| Compound | Space group | Theory | Result |
|---|---|---|---|
| Hf2FeRh | No. 123 | r2SCAN meta-GGA | magnetisation 0.15 T; spin polarisation at Fermi level 45 % |
| LiNi2Br6 | No. 12 | r²SCAN+U+rVV10 | magnetisation 0.17 T; spin polarisation at Fermi level 74 % |
| VNi2Ru | No. 123 | r2SCAN meta-GGA | magnetisation 0.18 T; spin polarisation at Fermi level -53 % |
| NpSe2I12 | No. 166 | r²SCAN+rVV10 | magnetisation 0.046 T |
| CuMnTeO6 | No. 102 | r²SCAN+U | magnetisation 0.25 T; spin polarisation at Fermi level 100 % |
| CsRbPuBr6 | No. 163 | r²SCAN+rVV10 | magnetisation 0.12 T |
| CuFe3Cr8S16 | No. 115 | r2SCAN meta-GGA | magnetisation 0.26 T; spin polarisation at Fermi level 100 % |
| NaBa5Pd2 | No. 71 | r2SCAN meta-GGA | magnetisation 0.015 T; spin polarisation at Fermi level 6 % |
| PaFe4P12 | Im-3 | r2SCAN meta-GGA | magnetisation 0.050 T |
| TiVRuAl | No. 216 | r2SCAN meta-GGA | magnetisation 0.52 T; spin polarisation at Fermi level 23 % |
| Yb2CuWO6 | No. 12 | r²SCAN+U | magnetisation 0.094 T; spin polarisation at Fermi level -100 % |
| La2Au2Al | No. 12 | r2SCAN meta-GGA | magnetisation 0.030 T; spin polarisation at Fermi level 12 % |